Compound	Space group	Case	Method	Remark	Isotropic hyperfine interaction with the ²⁹Si nucleus [MHz]	Anisotropic ²⁹Si hyperfine constant b (A∥ = a + 2b) [MHz]
4H-SiC	P6_3mc	(Sc(Si)–Va(C)) defect complex, 4H polytype, charge -2, spin 1/2, on the hexagonal site of C and the quasi-cubic site of Si, about Cs symmetry, nucleus: Si with 4 C at 1.87 to 1.89 Å, 5.83 Å from the atom with the most spin, mean of 2 alike	PBEsol on HSE06 geometries	rough, as it's sensitive to the k-mesh; the isotropic part lacks core polarization	-11.7	-0.40
Si	-	(B(Si)–Se(Si)) defect complex, charge 0, spin 1/2, about Cs symmetry, nucleus: Si with 4 Si at 2.36 to 2.37 Å, 5.87 Å from the atom with the most spin, mean of 2 alike	DD-PBE0 on HSE06 geometries	probably depends on the cell's size; the isotropic part lacks core polarization	-15.2	-0.40